DFT results

NaBa4CuO4(CO3)2 (space group I-42m, No. 121); r2SCAN meta-GGA; position of the strongest Raman peak: 618 cm⁻¹; Raman peak area percent (strongest line): 36; differential Raman cross section per unit volume of the strongest line: 220 ×10⁻⁹ per cm per sr; Raman efficiency summed over all modes: 600 ×10⁻⁹ per cm per sr; average electronic contribution to the dielectric constant: 3.50
aluminum bismuth phosphide (Al2BiP) (space group I-42d, No. 122); r²SCAN+rVV10 and r²SCAN; position of the strongest Raman peak: 308 cm⁻¹; Raman peak area percent (strongest line): 60; differential Raman cross section per unit volume of the strongest line: 9800 ×10⁻⁹ per cm per sr; Raman efficiency summed over all modes: 16000 ×10⁻⁹ per cm per sr; average electronic contribution to the dielectric constant: 10.62
silver copper aluminum selenide (AgCuAl2Se4) (space group I-42m, No. 121); r2SCAN meta-GGA; position of the strongest Raman peak: 195 cm⁻¹; Raman peak area percent (strongest line): 62; differential Raman cross section per unit volume of the strongest line: 2000 ×10⁻⁹ per cm per sr; Raman efficiency summed over all modes: 3200 ×10⁻⁹ per cm per sr; average electronic contribution to the dielectric constant: 6.61
La2ZrS5 (space group Pnma); r2SCAN meta-GGA; position of the strongest Raman peak: 325 cm⁻¹; Raman peak area percent (strongest line): 13; differential Raman cross section per unit volume of the strongest line: 380 ×10⁻⁹ per cm per sr; Raman efficiency summed over all modes: 2800 ×10⁻⁹ per cm per sr; average electronic contribution to the dielectric constant: 8.19
calcium niobium oxide (Ca2Nb2O7) (space group Cmc21, No. 36); r2SCAN meta-GGA; position of the strongest Raman peak: 226 cm⁻¹; Raman peak area percent (strongest line): 11; differential Raman cross section per unit volume of the strongest line: 210 ×10⁻⁹ per cm per sr; Raman efficiency summed over all modes: 2000 ×10⁻⁹ per cm per sr; average electronic contribution to the dielectric constant: 4.38
SnGeS3 (space group P21/c, No. 14); r²SCAN+rVV10 and r²SCAN; position of the strongest Raman peak: 363 cm⁻¹; Raman peak area percent (strongest line): 22; differential Raman cross section per unit volume of the strongest line: 3600 ×10⁻⁹ per cm per sr; Raman efficiency summed over all modes: 16000 ×10⁻⁹ per cm per sr; average electronic contribution to the dielectric constant: 7.18
tetragonal scheelite LuNbO4; r2SCAN meta-GGA; position of the strongest Raman peak: 799 cm⁻¹; Raman peak area percent (strongest line): 35; differential Raman cross section per unit volume of the strongest line: 520 ×10⁻⁹ per cm per sr; Raman efficiency summed over all modes: 1500 ×10⁻⁹ per cm per sr; average electronic contribution to the dielectric constant: 4.59
In2SeS2 (space group I41md, No. 109); r²SCAN+rVV10 and r²SCAN; position of the strongest Raman peak: 211 cm⁻¹; Raman peak area percent (strongest line): 53; differential Raman cross section per unit volume of the strongest line: 1100 ×10⁻⁹ per cm per sr; Raman efficiency summed over all modes: 2100 ×10⁻⁹ per cm per sr; average electronic contribution to the dielectric constant: 4.79